Task: estimate the DFT-r2SCAN result for AuScS2 [R-3m].
Answer: bulk modulus K 71 GPa

Q: What does DFT-r2SCAN give for MgV2Ir3 [P4/mmm, No. 123]?
A: The shear modulus μ is 116 GPa, the E is 294 GPa, the lateral contraction ratio ν is 0.27, the ρ is 13.7 g/cm³, the B is 213 GPa and the universal anisotropy factor A_U is 0.51.

Task: estimate the r2SCAN+rVV10 shifted to the HSE06 gap result for C9H7BrCuN3O2 [P-1, No. 2].
Answer: n_∞ 1.92, high-frequency dielectric constant ε_∞ 3.70, index of refraction n for 589 nm light 2.05, zero-frequency electronic birefringence Δn(0) 0.512, refractive-index anisotropy at 589 nm 0.689 and direct absorption edge (α = 1 μm⁻¹) 2.31 eV

Q: What does DFT-r2SCAN give for Y5Nb2O12 [C2/m]?
A: The shear modulus μ is 72.6 GPa, the E is 189 GPa, the lateral contraction ratio ν is 0.30, the ρ is 5.35 g/cm³, the B is 161 GPa and the universal anisotropy factor A_U is 0.23.

Q: What does DFT-r2SCAN give for Pd5Au6Zn [Cmmm, No. 65]?
A: The Pd–Au nearest-neighbor distance is 2.78 Å, the Pd–Zn nearest-neighbor distance is 2.78 Å and the Au–Zn nearest-neighbor distance is 2.81 Å.

Q: What does r2SCAN+U+rVV10 shifted to the HSE06 gap give for Cs2WI2Cl4 [I4/mmm, No. 139]?
A: The n_o(589 nm) is 2.05 and the n_c(589 nm) is 2.17.

Q: What does DFT-r2SCAN give for Ti3PtAl2N [Fd-3m, No. 227]?
A: The number of electrons in occupied 3d states per Ti atom is 2.8, the band center ε_3d − E_F of occupied Ti states is -2.01 eV, the number of electrons in occupied 5d states per Pt atom is 9.0, the band center ε_5d − E_F of occupied Pt states is -4.61 eV, the number of electrons in occupied 3p states per Al atom is 2.5 and the band center ε_3p − E_F of occupied Al states is -3.41 eV.

Task: estimate the DFT-r2SCAN result for W3Cr2 [P4/mmm, No. 123].
Answer: spontaneous magnetization 0.034 T and spin polarization at E_F -25 %

Task: estimate the DFT-r2SCAN result for Y3Ag2Si4 [C2/m].
Answer: ħω_p 3.29 eV, root mean square (RMS) electron velocity on the Fermi surface 4.91 ×10⁵ m/s, λ × ρ_0 24.6 ×10⁻¹⁶ Ω m², lowest free-carrier plasma energy 2.66 eV, plasma frequency along the direction where it is highest 3.60 eV and resistivity × MFP along the best axis 21.3 ×10⁻¹⁶ Ω m²

Q: What does DFT-r2SCAN give for Zr2Co3Al [P6_3/mmc, No. 194]?
A: The magnetic moment per atom is 0.2 μB per atom.

Q: What does DFT-HSE06 give for Li4FeGeO6 [C2, No. 5]?
A: The maximum absolute local magnetic moment on Fe (atomic-sphere integration) is 3.34 μ_B.

Task: estimate the r2SCAN+U result for Mn2Mo3O8 [P6_3mc, No. 186].
Answer: energy separation to the next valence band of the same spin 0.00 eV

Task: estimate the DFT-r2SCAN result for Sc3NiCu2Zn3 [P-62m].
Answer: Im ε_inter at ħω = 0.5 eV 97, Im ε_inter at ħω = 0.75 eV 45, Im ε_inter at ħω = 1 eV 26, Im ε_inter at ħω = 1.25 eV 21, Im ε_inter at ħω = 1.5 eV 14 and Im ε_inter at ħω = 2 eV 19

Task: estimate the DFT-r2SCAN result for Y8P3NS4 [R-3m, No. 166].
Answer: ε′(633 nm) 0.38 and imaginary permittivity ε″ at 633 nm 1.6

Q: What does DFT-r2SCAN give for La3Zn2In [Cmmm, No. 65]?
A: The mean atoms-in-molecules (AIM) charge on La is 1.14 e, the mean atoms-in-molecules (AIM) charge on Zn is -1.10 e and the mean atoms-in-molecules (AIM) charge on In is -1.23 e.

Task: estimate the DFT-r2SCAN result for Hg2P3Cl [C2/c, No. 15].
Answer: m*_DOS (electrons) 0.58 m₀, effective density of states in the conduction band at room temperature 1.1e+19 cm^-3, gap to the next-higher conduction band 0.77 eV, valence-band hole effective mass 0.62 m₀, valence-band density-of-states effective mass 0.97 m₀ and effective density of states for holes at room temperature 2.4e+19 cm^-3